[r²SCAN+rVV10] silicon (100)-(2×1) whose dimers each hold one OH and one hydrogen, with all OH on the same side of the row, etch step (*Si)2(*SiH)Si(OH) + HBr(g) → (*Si)(*SiH)SiBr(OH) + *SiH (HBr breaking the Si-Si back bond), lateral cell area of 1.18 nm²: length of the new Si-Br bond in the product = 2.29 Å, length of the new Si-H bond in the product = 1.49 Å